First-principles data

Crystal; Space group; Theory; Result; measured
CsK2FeCl5; I4/mcm; HSE06 hybrid DFT; computed smallest direct gap 3.69 eV; -
Cs3AgS2; R-3c; HSE06 hybrid DFT; "computed smallest direct gap 3.11 eV; computed band gap with SOC 3.09 eV"; -
Ba3Te4O11; P-1; HSE06 hybrid DFT; "computed smallest direct gap 4.48 eV; computed band gap with SOC 4.43 eV; computed minimum direct band gap with spin-orbit coupling 4.46 eV"; -
Zr3Ni4As4; I-42m; r2SCAN meta-GGA; computed smallest direct gap 0.98 eV; -
C18H16O4S2; P-1; r2SCAN+rVV10; computed smallest direct gap 1.10 eV; -
Na3PaPu2N6; C2/m; HSE06 hybrid DFT; computed smallest direct gap 1.37 eV; -
Rb2KIrO6; Fm-3m; HSE06 hybrid DFT; "computed smallest direct gap 1.47 eV; computed band gap with SOC 1.39 eV; computed minimum direct band gap with spin-orbit coupling 1.41 eV"; -
RbH2Cl; Pmmn; HSE06 hybrid DFT; "computed smallest direct gap 6.90 eV; computed band gap with SOC 6.80 eV"; -
KCr3Te3; P63/m; r2SCAN meta-GGA; "computed smallest direct gap 0.69 eV; computed band gap with SOC 0.57 eV"; -
RaNi4O8; R-3m; HSE06 hybrid DFT; "computed smallest direct gap 1.58 eV; computed band gap with SOC 1.56 eV"; -
C12H16CaN12O16Rb2; C2/m; HSE06 hybrid DFT; "computed smallest direct gap 6.27 eV; computed band gap with SOC 6.20 eV"; -
BGGS; P1; HSE06 hybrid DFT; "computed smallest direct gap 3.92 eV; computed band gap with SOC 3.84 eV"; BaGa2GeS6 (trigonal, R3): band gap 3.26 eV
Sr2ZnCoO2S2; P3m1; HSE06 hybrid DFT; computed smallest direct gap 3.51 eV; -
Co3Mn3Sb2O16; P1; HSE06 hybrid DFT; "computed smallest direct gap 2.64 eV; computed band gap with SOC 2.56 eV"; -
La3Mo4O16F; P-1; HSE06 hybrid DFT; "computed smallest direct gap 5.09 eV; computed band gap with SOC 5.09 eV"; -
RbBa2OsO5; Immm; HSE06 hybrid DFT; computed smallest direct gap 2.59 eV; -
ZrV2Se4; Cm; HSE06 hybrid DFT; computed smallest direct gap 1.16 eV; -
Hg2ZnO3; Cmc21; HSE06 hybrid DFT; "computed smallest direct gap 0.05 eV; computed band gap with SOC 0.00 eV"; -
BaRu(BO3)2; R-3; HSE06 hybrid DFT; computed smallest direct gap 2.10 eV; -
Rb3Tl3CdBr8; R-3m; HSE06 hybrid DFT; "computed smallest direct gap 4.27 eV; computed band gap with SOC 4.04 eV; computed minimum direct band gap with spin-orbit coupling 4.04 eV"; -
BaBiAsO6; P312; HSE06 hybrid DFT; "computed smallest direct gap 3.25 eV; computed band gap with SOC 3.21 eV; computed minimum direct band gap with spin-orbit coupling 3.27 eV"; -
LiNbO3-type manganese metastannate; -; GW (G0W0 from r2SCAN); "computed smallest direct gap 2.11 eV; computed band gap with SOC 1.99 eV; QP renormalization factor Z_VBM 0.72; CBM quasiparticle weight Z 0.81"; -
Rb3Bi2NpTe6; C2/m; HSE06 hybrid DFT; computed smallest direct gap 2.32 eV; -
ThPuCl6; R-3; r2SCAN+rVV10; "computed smallest direct gap 0.35 eV; computed band gap with SOC 0.24 eV"; -